Q: What does ωB97M-V//ωB97X-D3(BJ) give for the gas-phase dissociative ionization e⁻ + Ru(MeCp)(NH2) → Ru(MeCp)⁺ + NH2 + 2 e⁻ (remark: not checked against measurements)?
A: The reaction threshold energy from thermochemistry at 0 K is 9.50 eV.

Task: estimate the RPBE-D3//r²SCAN+rVV10 result for RuO$_4$ on an amorphous SiO$_2$ surface with an Si-CH$_3$ density of 4.1 nm⁻² (molecular adsorption, coverage 0.69 nm⁻²) (remark: not checked against measurements; one small patch, and a learned potential made the glass; at best metastable, as a reacted form is lower in r2SCAN+rVV10).
Answer: E$_{ads}$ (negative for stable adsorption) -0.57 eV

Q: What does BEEF-vdW on rescaled rev-vdW-DF2 geometries give for Si_Co in CoSi$_2$(111) (Si termination, depth 3.8 Å) (remark: the same calculation in rev-vdW-DF2 missed its lab check on pure metals; the thin clean slab is slightly more stable with its upper planes slid)?
A: The Si-on-Co substitutional formation energy E$_{form}$ with chemical potentials from the elemental solids (Co ferromagnetic) is 1.80 eV.

Q: What does ωB97M-V//ωB97X-D3(BJ) give for Br atom elimination from ZnFBr upon gas-phase electron capture to leave the ZnF⁻ anion (remark: not checked against measurements)?
A: The reaction threshold energy from thermochemistry at 0 K is 1.82 eV.

Q: What does r²SCAN give for the Mo vacancy at the top of the slip by 1/2[1-11] on (110) in Mo (Im-3m) (remark: not checked against measurements)?
A: The ΔE$_{seg}$ (site adjacent to the fault plane, nearest position, negative = segregation favored) is -0.801 eV.

Task: estimate the PBEsol + Landauer transport result for the hcp-Ru asymmetric 77° (9 $\bar{5}$ $\bar{4}$ $\bar{3}$)/($\bar{3}$ 8 $\bar{5}$ $\bar{7}$) grain boundary with O impurities (putative ground state, 4.35 solutes/nm²) (remark: the same calculation in r2SCAN missed its lab check on pure metals' clean boundaries).
Answer: increase in resistance-area product over the clean boundary 0.124 fΩ m², AR 0.830 fΩ m², average probability that an electron coming from the (9 $\bar{5}$ $\bar{4}$ $\bar{3}$) grain is reflected 55.1 %, average probability that an electron coming from the ($\bar{3}$ 8 $\bar{5}$ $\bar{7}$) grain is reflected 58.5 % and specific Landauer conductance (per unit area) 0.6844 ×10¹⁵ S/m²

Task: estimate the r²SCAN+rVV10//rev-vdW-DF2 result for SiH$_3$N(C(CH$_3$)(NCH$_3$))(CH$_3$) adsorbed on the Cu(111) surface (remark: the same calculation in rev-vdW-DF2 missed its lab check; some starts fell apart, so it may be short-lived).
Answer: adsorption energy (negative values indicate binding) -1.48 eV and E$_{form}$ using CH$_4$, NH$_3$, SiH$_4$ and H$_2$ gases as references 3.39 eV

Q: What does r²SCAN give for rock-salt TiN (Fm$\bar{3}$m) (remark: not checked against measurements)?
A: The squared Drude plasma energy is 61.8 eV².

Task: estimate the r²SCAN-D4//ωB97X-D3(BJ) result for the removal of one iodine atom from an isolated MnI(CO) molecule to leave Mn(CO) (remark: not checked against measurements; a ligand is only loosely held, with no true bond).
Answer: energy required to break the bond at T = 0 K 3.78 eV

Task: estimate the HSE06 on r²SCAN geometries result for a Zn atom (neighbours O at 1.92 and 1.94 Å; H at 1.53 Å; nearest metal Zn at 2.87 Å; 1.53 Å from the defect) at an O vacancy holding one H (charge -1; as H on metal; the missing O was bonded to 2 In and 1 Zn; nearest metals In at 1.4 Å, In at 2.4 Å, Zn at 2.6 Å, Ga at 3.1 Å and In at 3.7 Å) in low-density a-InGaZnO$_4$ (ρ = 4.75 g/cm³) (remark: such values missed their lab check; a learned potential made the glass; metals trap two of the electrons, and in HSE06 such forms are almost never as stable as charge +1).
Answer: ⁶⁷Zn quadrupolar coupling constant C_Q 52.3 MHz and asymmetry η$_Q$ of the quadrupole coupling tensor 0.66

Task: estimate the r²SCAN result for an O atom (bonded to 4 In; 3.58 Å from the defect) at interstitial H (charge -1; as a hydroxyl; nearest metals In at 2.6 Å, In at 2.7 Å, In at 2.7 Å, In at 2.8 Å and In at 2.9 Å) in non-crystalline In$_2$O$_3$ (remark: such values missed their lab check; a learned potential made the glass; it may ionize in a larger cell; metals trap two of the electrons, and in HSE06 such forms are almost never as stable as charge +1).
Answer: ¹⁷O quadrupole coupling constant (C_Q) -2.45 MHz and asymmetry η$_Q$ of the quadrupole coupling tensor 0.83

Task: estimate the optB88-vdW//rev-vdW-DF2 result for TiCl$_4$ adsorbed on the Si-terminated (111) face of C54-type TiSi$_2$ after preadsorption of 17.6 Ti atoms per nm² (surface cell area 1.36 nm²) (remark: the same calculation in rev-vdW-DF2 missed its lab check on clean surfaces; it may split as it lands).
Answer: adsorption energy (negative values indicate binding) -5.92 eV and adsorption energy relative to that on the clean surface (positive = destabilized) -5.13 eV

Q: What does HSE06 on r²SCAN+rVV10 geometries give for a slab model of the monoclinic ZrO$_2$ (100) surface (P21/c, free-standing, 6 cation layers) (NH$_3$ adsorbed on both faces, 1 per 28 Å² on each) (remark: this method missed its lab check; sensitive to the arrangement of H; the k-mesh can miss a band edge)?
A: The bulk-referenced ionization potential (average of the two surfaces) is 6.55 eV.

Task: estimate the GGA-PBEsol result for a single Rh adatom at a B step (with a triangular microfacet), with Cu in every second site of its edge, of Rh(111) (remark: the adatom is metastable, as it's lower once it enters or rearranges the surface; the added element's arrangement is assumed).
Answer: adatom energy at the step bottom relative to the terrace -0.947 eV

Task: estimate the HSE06 on r²SCAN geometries result for an In atom (neighbours O at 2.04, 2.11, 2.14, 2.20 and 2.25 Å; nearest metal Zn at 3.06 Å; 4.73 Å from the defect) at an O vacancy (charge +1; the missing O was bonded to 1 In, 1 Ga and 2 Zn; nearest metals Zn at 1.9 Å, Zn at 1.9 Å, Ga at 2.0 Å, In at 2.4 Å and In at 3.3 Å) in amorphous In-Ga-Zn oxide (In:Ga:Zn = 2:3:1) (remark: not checked against measurements; a learned potential made the glass; the structure isn't a minimum in HSE06; this method's Ga and In couplings were 30 to 70% too small in two measured radicals; the isotropic part lacks core polarization; this form is never the stable one in HSE06).
Answer: isotropic hyperfine constant A$_{iso}$ of ¹¹⁵In 48.7 MHz, ¹¹⁵In HFCC (smallest-magnitude principal component) 48.2 MHz, principal hyperfine parameter A$_{ii}$ of ¹¹⁵In (second largest in magnitude) 48.4 MHz and largest-magnitude principal value of the ¹¹⁵In hyperfine tensor 49.5 MHz

Task: estimate the HSE result for ScNi (Pm$\bar{3}$m) (r2SCAN-optimized geometry).
Answer: ρ₀ × λ, isotropic constant electron mean free path 7.19 ×10⁻¹⁶ Ω m²